compound	space group	system	method	remark	result
K₂CdCl₄	#12	-	CAM-B3LYP	-	calculated widest gap in the density of states around E_F 8.091 eV; calculated electronic gap between occupied and empty levels 8.091 eV
TlGeVCl6	P312	-	r2SCANh	-	calculated electronic gap between occupied and empty levels 1.372 eV; max. atomic spin moment m_s 1.857 Bohr magnetons
CrAl4	-	(101) film, about 12 Å thick ({215} on the underlying tetragonal axes), with Au for the outermost Al	vdW-DF	-	work function 4.41 eV
BaSrAu₆Ga₄	#191	-	PBEsol	-	ΔH_f -0.47 eV/atom
ordered W₀.₅Mo₀.₅O₃	#6	two-dimensional structure, 1 monolayer	r2SCAN+rVV10	-	cleaving energy 0.43 J/m2
LaScO3	P-6m2	neutral O vacancy, 45-atom cell	r2SCAN	doubtful: the moment doesn't fit the electron count, so bands are partly filled on this k-mesh	total magnetic moment per cell 1 Bohr magnetons; max. atomic spin moment m_s 0.052 Bohr magnetons
stannite Cu₂CdSiTe₄	#121	Cr_Cu, on 1 of 8 sublattice sites	PBEsol+DMFT	-	maximum long-time d-shell magnetic moment in the paramagnetic phase 4.697 Bohr magnetons; largest instantaneous d-shell moment m_inst 4.731 Bohr magnetons
Pt₄NiAg	#123	(110) surface plane, film thickness 5.8 Å	HSE06	-	magnetic moment per atom 0.42 μ_B/atom
BaMo₃Te₃	-	(0001) slab, approximately 11 Å thick	PBEsol	-	calculated bandgap 0.00 eV
Y₃PO₃	#2	neutral Oᵢ, 28-atom supercell, referenced to the pure elements	SevenNet-0+D3(BJ) (machine-learned potential)	-	E_form -2.29 eV
NbMo₂Se₆	-	neutral V_Se (next to 3 Mo) in a sheet, 27-atom supercell	r2SCAN	-	vertical distance between the top and bottom atoms 3.406 Å; average outward relaxation of the first-neighbor shell around the defect -0.024 Å; largest host-atom relaxation distance 0.111 Å
tetragonal BiOCl	#129	two-dimensional structure, 1 monolayer	rSCAN	-	electron affinity χ 4.57 eV
Rh₅Al	#123	-	PBEsol	-	average volume per atom 13.4 Å3/atom
Sn₃Ge₃Si₈	#1	neutral Ge_Si (site 2 of 8), 42-atom supercell	SG4	-	near-Fermi-level density of states (DOS, window half-width ≈ 0.4 eV) 0.080 states/eV per atom
Ta₂MoS₅Se	-	neutral V_Ta in a sheet, 36-atom supercell, referenced to the pure elements	PBEsol	doubtful	E_form 6.61 eV
LiTlZnSe2	C2/m	(010) surface, 6.2 Å film	r2SCAN	-	VBM depth below vacuum 5.20 eV